Simulation summary

Compound & Space group & System & Method & Remark & Highest-frequency Γ mode without LO–TO splitting [cm^-1] \\
\hline
Mg$_{6}$NiPtPd$_{4}$ & I4/mmm, tetragonal & [001] axis strained uniaxially by -1.6% & MACE-MPA-0 (machine-learned potential) & doubtful: it relaxed to a cell whose proportions differ from the given one's by over 8%; without LO-TO splitting & 290 \\
In3AlP2 & Ibam & on the lattice of Na3AlP2 & PET-OMAD-S (machine-learned potential) & without LO-TO splitting & 392 \\